Simulation summary

Compound & Theory & Length of the B-F bond to the dissociating ligand before dissociation [Å] & Total Wiberg-Mayer bond order to the leaving ligand & Relaxed force constant of the bond that breaks [N/m] & Bader charge of the leaving ligand in the reactant [e] & Electronic dissociation energy to unrelaxed fragments [kJ mol⁻¹] \\
\hline
gas-phase reaction BF2Cl → BFCl + F & PBE0-D3(BJ) & 1.311 & 0.98 & 709 & -0.83 & 693 \\